First-principles data

According to r²SCAN+U, Rb2LiVCl6 (C2/m) has an rms vibrational amplitude of V in the a direction at 298 K of 0.115 angstrom, a r.m.s. amplitude of vibration of vanadium parallel to the b axis at 298 K of 0.114 angstrom, an rms displacement of V along c at 298 K of 0.112 angstrom, an rms vibrational amplitude of Cl in the a direction at 298 K of 0.160 angstrom, a r.m.s. amplitude of vibration of chlorine parallel to the b axis at 298 K of 0.161 angstrom and an rms displacement of Cl along c at 298 K of 0.163 angstrom.